Simulation summary

At the PBEsol level, Al₂Fe₆NbSc₃ in No. 8 (remark: the magnetic order is undecided) shows a largest local moment of 1.34 μB, a spontaneous magnetization of 0.40 T, an absolute DOS spin polarization at E_F of 4 % and an E(lowest non-FM order) − E(FM) of 2 meV per magnetic atom.
According to r2SCAN+rVV10, TaRuHfO₇ in No. 14 has a largest local moment of 1.39 μB and an E(lowest non-FM order) − E(FM) of -135 meV per magnetic atom.
According to HSE06, MoZrBa₂O₆ in No. 123 has a largest local moment of 1.05 μB, a spontaneous magnetization of 0.00 T and an E(lowest non-FM order) − E(FM) of -34 meV per magnetic atom.
At the r2SCAN level, Co₂La₃C₃ in No. 139 shows a largest local moment of 1.55 μB, a spontaneous magnetization of 0.00 T, an absolute DOS spin polarization at E_F of 0.00 % and an E(lowest non-FM order) − E(FM) of -137 meV per magnetic atom.
At the r2SCAN+U level, Ni₂SrO₄ in No. 2 (remark: the magnetic order is undecided) shows a largest local moment of 1.00 μB, a spontaneous magnetization of 0.00 T and an E(lowest non-FM order) − E(FM) of -3 meV per magnetic atom.
At the r2SCAN+U+rVV10 level, Mo₂NiO₇ in No. 141 shows a largest local moment of 1.74 μB, a spontaneous magnetization of 0.00 T and an E(lowest non-FM order) − E(FM) of -2 meV per magnetic atom.
At the r2SCAN+U level, Cu2ZnNiO5 in Pna21 shows a largest local moment of 1.64 μB, a spontaneous magnetization of 0.00 T and an E(lowest non-FM order) − E(FM) of -5 meV per magnetic atom.
According to r2SCAN, Re3FeB4 in P-6m2 has a largest local moment of 2.78 μB and an E(lowest non-FM order) − E(FM) of -128.9 meV per magnetic atom.
At the r2SCAN level, Re₂RuO₆ in No. 150 shows a largest local moment of 0.15 μB, a spontaneous magnetization of 0.03 T, an absolute DOS spin polarization at E_F of 65 % and an E(lowest non-FM order) − E(FM) of 5 meV per magnetic atom.
At the r2SCAN level, BaSnRuO5 in R3m shows a largest local moment of 1.39 μB, a spontaneous magnetization of 0.03 T and an absolute DOS spin polarization at E_F of 66 %.
At the r2SCAN level, RuTlO₄ in No. 14 shows a largest local moment of 1.24 μB, a spontaneous magnetization of 0.00 T and an E(lowest non-FM order) − E(FM) of -199 meV per magnetic atom.
According to r2SCAN, ZrCu₃O₄ in No. 12 has a largest local moment of 0.60 μB, a spontaneous magnetization of 0.00 T and an E(lowest non-FM order) − E(FM) of -13 meV per magnetic atom.
According to r2SCAN+U+rVV10, MnRhO₅Se in No. 33 has a largest local moment of 3.44 μB, a spontaneous magnetization of 0.00 T and an E(lowest non-FM order) − E(FM) of -3 meV per magnetic atom.
At the r2SCAN+U level, Mn₃BeO₄ in No. 121 shows a largest local moment of 4.02 μB, a spontaneous magnetization of 0.00 T and an E(lowest non-FM order) − E(FM) of -189 meV per magnetic atom.
According to r2SCAN, Al₂Co₃Mn in No. 123 has a largest local moment of 3.17 μB, a spontaneous magnetization of 0.00 T, an absolute DOS spin polarization at E_F of 0.00 % and an E(lowest non-FM order) − E(FM) of -5 meV per magnetic atom.
According to r2SCAN, CuSr₄O₅ in No. 63 has a largest local moment of 0.51 μB and a spontaneous magnetization of 0.00 T.
According to r2SCAN, NiCoSe4 in Pca21 has a largest local moment of 1.21 μB, a spontaneous magnetization of 0.11 T, an absolute DOS spin polarization at E_F of 100 % and an E(lowest non-FM order) − E(FM) of -43 meV per magnetic atom.
At the r2SCAN level, Sc₂YGe in No. 11 (remark: the magnetic order is undecided) shows a largest local moment of 0.37 μB, a spontaneous magnetization of 0.00 T, an absolute DOS spin polarization at E_F of 0.00 % and an E(lowest non-FM order) − E(FM) of -3 meV per magnetic atom.
At the r2SCAN+U level, CrDyGeO₅ in No. 55 (remark: 4f moments left out) shows a largest local moment of 2.37 μB, a spontaneous magnetization of 0.00 T and an E(lowest non-FM order) − E(FM) of -38 meV per magnetic atom.
According to r2SCAN+U, Ni₄CuO₅ in No. 12 has a largest local moment of 1.65 μB, a spontaneous magnetization of 0.00 T and an E(lowest non-FM order) − E(FM) of -97 meV per magnetic atom.
At the r2SCAN level, Ca2NiMoO6 in P21/c shows a largest local moment of 1.62 μB, a spontaneous magnetization of 0.00 T and an E(lowest non-FM order) − E(FM) of -29 meV per magnetic atom.
According to r2SCAN, GaMn₈Ti₇ in No. 99 has a largest local moment of 3.69 μB, a spontaneous magnetization of 0.20 T and an absolute DOS spin polarization at E_F of 49 %.
At the r2SCAN+rVV10 level, Mn₄AgAsTe₃ in No. 25 shows a largest local moment of 4.16 μB, a spontaneous magnetization of 0.00 T and an E(lowest non-FM order) − E(FM) of -328 meV per magnetic atom.
At the r2SCAN level, CdTi2Se4 in Fd-3m shows a largest local moment of 0.87 μB, a spontaneous magnetization of 0.14 T, an absolute DOS spin polarization at E_F of 100 % and an E(lowest non-FM order) − E(FM) of 14 meV per magnetic atom.